First-principles data

Task: estimate the DFT (r2SCAN) result for K2NaZnF6 in I4/m (remark: doubtful).
Answer: lowest zone-centre optic mode frequency (negative when imaginary) 21.58 cm⁻¹

Task: estimate the MACE-MPA-0+D3(BJ) (machine-learned potential) result for Ca2SiO4 in P21/m.
Answer: lowest zone-centre optic mode frequency (negative when imaginary) -30.22 cm⁻¹

Q: What does SevenNet-0 (machine-learned potential) give for Ta15Co in Cmmm?
A: The lowest zone-centre optic mode frequency (negative when imaginary) is 39.25 cm⁻¹.

Q: What does PET-MAD-S 1.6 (machine-learned potential) give for Pb7S6Se in R-3?
A: The lowest zone-centre optic mode frequency (negative when imaginary) is 42.44 cm⁻¹.

Task: estimate the PET-MAD-S 1.6 (machine-learned potential) result for RbAg3I6 in Cmmm.
Answer: lowest zone-centre optic mode frequency (negative when imaginary) -25.11 cm⁻¹

Task: estimate the PET-OMat-S (machine-learned potential) result for CaPd4O8 in R-3m.
Answer: lowest zone-centre optic mode frequency (negative when imaginary) 124.0 cm⁻¹

Q: What does hybrid DFT (HSE06) give for MgTiAg4 in Cmmm?
A: The lowest zone-centre optic mode frequency (negative when imaginary) is 30.16 cm⁻¹.

Task: estimate the PET-OMAD-S (machine-learned potential) result for CsRbBrI in P4/mmm (uniaxial strain ε = -1% along [100]).
Answer: lowest zone-centre optic mode frequency (negative when imaginary) 24.65 cm⁻¹

Q: What does PET-OMAD-S (machine-learned potential) give for Nb3TiGe2Sn2 in P3m1?
A: The lowest zone-centre optic mode frequency (negative when imaginary) is 92.82 cm⁻¹.

Task: estimate the hybrid DFT (HSE06) result for LaAu4Zn3 in P4/mmm.
Answer: lowest zone-centre optic mode frequency (negative when imaginary) -31.21 cm⁻¹

Task: estimate the r2SCAN+D3(BJ) result for C3H6N6O5 in P21/c (P = 6 GPa).
Answer: lowest zone-centre optic mode frequency (negative when imaginary) -99.60 cm⁻¹

Task: estimate the SevenNet-l3i5 (machine-learned potential) result for Ca6Al2O in Fm-3m.
Answer: lowest zone-centre optic mode frequency (negative when imaginary) -86.38 cm⁻¹

Task: estimate the DFT (r2SCAN) result for MgNdNi2P2 in P-3m1 (remark: doubtful: it relaxed to a cell whose proportions differ from the given one's by over 8%).
Answer: lowest zone-centre optic mode frequency (negative when imaginary) 65.33 cm⁻¹

Task: estimate the SevenNet-l3i5 (machine-learned potential) result for HfGeS4 in I41/a.
Answer: lowest zone-centre optic mode frequency (negative when imaginary) 71.46 cm⁻¹

Q: What does DFT (r2SCAN) give for Sr2HgPAs in Cmc21?
A: The lowest zone-centre optic mode frequency (negative when imaginary) is 47.80 cm⁻¹.

Task: estimate the DFT-PBEsol result for Li2CN2 in I4/mmm (+1% isotropic strain within the (001) plane).
Answer: lowest zone-centre optic mode frequency (negative when imaginary) 286.6 cm⁻¹, average high-frequency dielectric constant 2.743, static refractive index n(0) averaged over directions 1.656 and extraordinary minus ordinary refractive index 0.450

Task: estimate the PET-OMat-S (machine-learned potential) result for Fe3TlGe2 in P6/mmm (remark: not the ground state).
Answer: lowest zone-centre optic mode frequency (negative when imaginary) 60.61 cm⁻¹

Q: What does DFT-PBEsol give for Pd4Ag2MgZn in P4/mmm?
A: The lowest zone-centre optic mode frequency (negative when imaginary) is 97.70 cm⁻¹.

Task: estimate the r2SCAN+rVV10 result for CoNi2Ge in P4/mmm (remark: doubtful).
Answer: lowest zone-centre optic mode frequency (negative when imaginary) 164.2 cm⁻¹

Q: What does rVV10 give for C6H13ClN2 in Cmc21?
A: The lowest zone-centre optic mode frequency (negative when imaginary) is 35.44 cm⁻¹.

Task: estimate the DFT-PBEsol result for LiBi2NbO6 in P21/c.
Answer: lowest zone-centre optic mode frequency (negative when imaginary) -43.78 cm⁻¹, average high-frequency dielectric constant 6.816 and static refractive index n(0) averaged over directions 2.611

Task: estimate the PET-OMat-S (machine-learned potential) result for ReCr8 in I4/mmm.
Answer: lowest zone-centre optic mode frequency (negative when imaginary) 136.3 cm⁻¹

Task: estimate the PET-MAD-S 1.6 (machine-learned potential) result for Ti2NbCu6 in P6/mmm.
Answer: lowest zone-centre optic mode frequency (negative when imaginary) 16.85 cm⁻¹

Q: What does DFT-PBEsol give for ZnTiN2 in I-42d?
A: The lowest zone-centre optic mode frequency (negative when imaginary) is 151.6 cm⁻¹, the average high-frequency dielectric constant is 8.168, the static refractive index n(0) averaged over directions is 2.858 and the extraordinary minus ordinary refractive index is 0.099.

Task: estimate the DFT-PBEsol result for Pb4MgSeTe4 in I4/mmm.
Answer: lowest zone-centre optic mode frequency (negative when imaginary) -130.4 cm⁻¹, strong optical absorption onset E_onset at 10 μm⁻¹ 1.226 eV, 589 nm reflectivity 63.23 %, real refractive index (589 nm) 5.276, k at 589 nm 4.243 and real refractive index (193 nm) 1.431

Q: What does PET-OMAD-S (machine-learned potential) give for Cu3PS4 in P-43m?
A: The lowest zone-centre optic mode frequency (negative when imaginary) is 79.32 cm⁻¹.

Task: estimate the PET-OMat-S (machine-learned potential) result for NaInSnF6 in P312.
Answer: lowest zone-centre optic mode frequency (negative when imaginary) 53.49 cm⁻¹

Task: estimate the PET-OMAD-S (machine-learned potential) result for Sn3Ge7Pb2 in Cm.
Answer: lowest zone-centre optic mode frequency (negative when imaginary) 20.25 cm⁻¹

Task: estimate the PET-OMat-S+D3(BJ) (machine-learned potential) result for Hf3Pt2NiGe3 in P3m1.
Answer: lowest zone-centre optic mode frequency (negative when imaginary) 61.11 cm⁻¹

Task: estimate the DFT-PBEsol result for CsKZnPb in Ama2.
Answer: lowest zone-centre optic mode frequency (negative when imaginary) 29.82 cm⁻¹

Task: estimate the DFT-PBEsol result for NpPd3 in P63/mmc.
Answer: lowest zone-centre optic mode frequency (negative when imaginary) 57.91 cm⁻¹

Q: What does PET-OMat-S (machine-learned potential) give for Mn3Co4Ni5 in Pmm2?
A: The lowest zone-centre optic mode frequency (negative when imaginary) is 110.3 cm⁻¹.